Calculated properties

* Ta₂Ti (Fd3̄m): r2SCAN calculated bandgap 0.0 eV
* L10 ZnPt (P4/mmm), -3.6% biaxial strain parallel to (001): PBEsol density of states within about 0.2 eV of the Fermi energy 0.243 states/eV per atom, avg. Fermi velocity vF 11.37 10⁵ m/s, mean biaxial stress (tension positive) -9.304 GPa